Crystal	Symmetry	Functional	Heat of formation [eV/atom]	expt.
BaIr2Ga4Ge	I4/mcm	r2SCAN	-0.20	-
BaAg2SnS4	I222, orthorhombic	r2SCAN+rVV10	-0.93	-
GeSi4H2Br	C2/m, monoclinic	r2SCAN+rVV10	-0.09	-
Zr5CN4	R-3m, rhombohedral	r2SCAN	-1.77	-
Rb6Al3H4F11	P-42m, tetragonal	r2SCAN	-2.65	-
LiMgSb	P42/mmc, tetragonal	r2SCAN+rVV10	-0.67	-
CaCeAlO4	I4mm, tetragonal	r2SCAN+U	-3.56	-
Ge4Si4B9As8N9	P3m1	r2SCANh	-0.77	-
Sc2O3 (scandium sesquioxide)	Pna21, orthorhombic	HSE06	-3.64	Sc2O3 (Ia-3): formation enthalpy -1906.7 kJ/mol (298 K)
AgHf3Te6	P-31m, trigonal	r2SCAN+rVV10	-0.82	-
YAu3	Pmmn, orthorhombic	r2SCAN	-0.76	-
Sr3Pr4O9	P-3m1	r2SCAN	-3.34	-